Simulation summary

rev-vdW-DF2 predicts that SiH₃Cl(ads) → SiH₃(ads) + Cl(ads) on CoSi₂(111) (Si termination, Co precoverage 5.4 nm⁻²) (slab cell with a surface area of 1.12 nm²) (remark: the barrier may be too low, as DFT didn't follow the whole path) has a Si-Cl distance in the transition state (breaking bond) of 3.26 Å, a magnitude of the transition state's imaginary frequency (rigid slab) of 64 cm-1, a net Bader charge on the adsorbate in the transition state of -0.35 e and a zero-point correction to the forward barrier of 0.02 eV.
rev-vdW-DF2 predicts that the decomposition of SiClCH₃* into SiCH₃* and Cl* over Ni/Si-terminated NiSi(010) (lattice constants ordered b < a < c) (remark: the surface itself rearranges; the barrier may be too low, as DFT didn't follow the whole path) has a Si-Cl distance in the transition state (breaking bond) of 3.03 Å, a magnitude of the transition state's imaginary frequency (rigid slab) of 53 cm-1, a net Bader charge on the adsorbate in the transition state of -0.04 e and a zero-point correction to the forward barrier of -0.02 eV.